Simulation summary

formula & symmetry & case & method & remark & result \\
\hline
wurtzite ZnO & - & Sb$_{Zn}$, charge +3, no free-carrier scattering, 1e20 defects/cm³, averaged over directions & r2SCAN + T-matrix and Boltzmann transport & this method missed its lab check on dopants that give free carriers; the defect's scattering is probably a little low; the change in the bonds probably reaches beyond the atoms calculated & lattice thermal conductivity (T = 300 K, boundary mean free path Λ$_b$ = 20 nm) 7.74 W/m·K; lattice thermal conductivity (T = 300 K, boundary mean free path Λ$_b$ = 100 nm) 12.4 W/m·K; lattice thermal conductivity (T = 300 K, boundary mean free path Λ$_b$ = 1000 nm) 17.6 W/m·K \\
clean (100) surface of gold & - & 1.34 nm² cell & RPBE//r2SCAN+rVV10 & - & work function 4.85 eV \\
RuAl(110) / TaN(0001) (WC type, Ta-terminated) coincidence interface containing interstitial F & - & one solute atom per 1.51 nm², matched at 6:10 surface cells, rotated by 24.7°, TaN strained by 1.6% and -0.5% & RPBE & the same calculation in r2SCAN missed its lab check; an idealized interface, with no sites tried inside the TaN; the conductor would break within itself first & Δ(2γ_int) per solute atom in the Rice-Wang model, solute on the RuAl fracture surface (negative = embrittling) -2.52 eV \\
Zr$_2$Au & I4/mmm & r2SCAN structure & HSE06 hybrid DFT & the lattice has imaginary phonons at 295 K in one or more functionals & average Fermi velocity 6.18 ×10⁵ m/s \\
perovskite-phase BaTiO$_3$ with 1 scandium and 1 tantalum co-substituted for titanium in every 8 formula units & - & lowest arrangement found, stress-free, space group Cm, pseudocubic axes a ≤ b ≤ c & DFT (PBEsol) & the same calculation in r2SCAN+rVV10 missed its lab check; the cell is polar, so this may be a frozen ferroelectric's response & wavenumber of the soft transverse optical phonon polarised along a 148 cm^-1; soft-mode wavenumber along b 148 cm^-1; soft-mode frequency along the c axis 162 cm^-1; proportion of the ionic dielectric response along a arising from the soft phonon 0.23; ratio of the soft-mode dielectric strength to the ionic permittivity along b 0.23; c-axis soft-mode contribution normalized to the c-axis ionic dielectric constant 0.25 \\
monoclinic HfO2 & P21/c & F on O's site next to N on O's site, charge 0, on the O site with 3 Hf at 2.04 to 2.14 Å and the O site with 4 Hf at 2.14 to 2.25 Å, atom: F with 3 Hf at 2.11 to 2.31 Å, 3 O at 2.53 to 2.71 Å and 1 N at 2.54 Å, part of the defect & r2SCAN ΔSCF & such values missed their lab check, which had only other elements & F 1s BE shift referenced to the fluorine-on-oxygen defect with charge +1 -0.45 eV; F 1s BE shift due to initial-state effects, relative to the F-on-O defect at q = +1 -0.41 eV; final-state relaxation contribution to the F 1s BE shift (reference: F on the O sublattice at charge +1) -0.04 eV \\
Si(111), with one H on each top Si atom & - & etch step (*Si)GeCl3 + H(g) → *Si• + GeHCl3(g) (H• breaking the last Ge-Si back bond, from the Ge side), 1.15 nm² cell & r2SCAN+rVV10 & the saddle covers only a later part of the step & ZPE(TS) − ZPE(separated reactants) 0.19 eV \\
elementary step SiHCl$_3$* + * → SiHCl$_2$* + Cl* on Ru(0001) & - & - & harmonic transition-state theory on RPBE//rev-vdW-DF2 & it probably has a faster way to split; the saddle is mainly another motion than the bond's breaking; further bonds break past the saddle & log10 of the reverse reaction rate per site in s⁻¹ at unit coverages and 300 °C -13.7; log₁₀ of the surface reaction probability per collision from the gas phase at 300 °C -13.1 \\
Br-substituted a-InGaZnO$_4$ (initially bare, 3.4 O nm⁻² replaced, 2 Br for each) & - & 1.16 nm² cell & r2SCAN+rVV10 & a rebuilt layer, which a real surface needn't reach; from a provisional projection; one patch of a glass that a learned potential made & ICOHP_avg,before of retained Zn–O back bonds for surface Zn that ends up bonded to 1 added Br -1.75 eV; avg. ICOHP (Zn–O back bonds, intact), after modification, surface Zn bound to 1 added Br -1.86 eV \\
the gas-phase dissociation InMe2Ph⁺ → InMe2⁺ + Ph & - & - & ωB97M-V//ωB97X-D3(BJ) & not checked against measurements & dissociation energy at 0 K 0.96 eV \\
Si$_{0.5}$Ge$_{0.5}$(100) 2×1 with a single Cl bonded to each dimer atom & - & etch step (*Si)2GeCl2 + HCl(g) → (*Si)GeCl3 + *SiH (HCl breaking the Ge-Si back bond; once the site has reacted with 1 Cl2), at a site where one Ge atom starts bonded to Cl at 2.14, Cl at 2.24, Si at 2.37, Si at 2.46 Å, 1.22 nm² cell & transition-state theory on HSE06-D3(BJ)//r2SCAN+rVV10 with a CCSD(T) cluster correction & r2SCAN+rVV10 missed its lab check on barriers; includes the strain of a crowded layer; one random arrangement of the alloy & log10 of the rate per vacant site in s⁻¹ for barrier crossing from the gas phase, 1 Torr and 25 °C -24.4; log10 of the rate per vacant site in s⁻¹ for barrier crossing from the gas phase, 1 Torr and 250 °C -12.4; log10 of the rate per vacant site in s⁻¹ for barrier crossing from the gas phase, 1 Torr and 600 °C -6.0; log10 k (k in s⁻¹) at 25 °C, starting from the adsorbed state -18.2; log10 k (k in s⁻¹) at 250 °C, starting from the adsorbed state -5.3 \\
interstitial Mo inside the layer in free-standing monolayer MoS2 (2H) under 2% biaxial compression & - & - & r2SCAN+rVV10 & the same atoms are lower as another defect; not checked against measurements & binding energy of the free neutral atom to the sheet (positive if bound) 0.96 eV \\
OH-terminated α-cristobalite SiO$_2$(101) bearing 4.9 single Si–OH groups per square nanometer & - & surface O atom (bonded to Si, and to Si of the adsorbate; 0.1 Å above the adsorbate-free surface's top heavy atom) beside the adsorbed product of the step O-SiH(NMe2)2* → O-SiH(NMeCH2)* + HNMe2 (earlier: SiH(NMe2)3 binds at O-H and loses NMe2 as HNMe2), coverage 0.61 per nm² & r2SCAN ΔSCF on r2SCAN+rVV10 geometries & its lab check passed, but had no case like this; the product may have lower forms & BE(O 1s) relative to E$_{vac}$ of the surface prior to adsorption (single-line experimental calibration) 538.25 eV; O 1s CLS relative to the substrate component 0.28 eV; O 1s initial-state shift vs. the substrate line 0.27 eV; O 1s final-state shift vs. the substrate line 0.01 eV \\
gas-phase ion-pair formation e⁻ + SnCl3(dmae) → SnCl2(dmae)⁺ + Cl⁻ + e⁻ & - & dmae: 2-dimethylaminoethoxo & PBE0-D3(BJ)//ωB97X-D3(BJ) & not checked against measurements & thermodynamic threshold energy at 0 K 6.52 eV \\
Mo(CH$_3$)Cl$_3$(ads) on Mo(110) & - & - & rev-vdW-DF2 & this method missed its lab check; a bond is so stretched that an adsorbate may be little more than its pieces & E$_f$ (vs. Mo(s), CH$_4$(g), HCl(g), H$_2$(g)) -4.27 eV \\
oxygen vacancy in amorphous indium–zinc oxide (In:Zn atomic ratio 1:2) & - & mean over 9 sites with 2 In + 2 Zn around the O site, Fermi level at the conduction band minimum, against ½O2 & HSE06 hybrid DFT & a learned potential made the glass; not checked against measurements & E$_{form}$, charge state +2 2.51 eV \\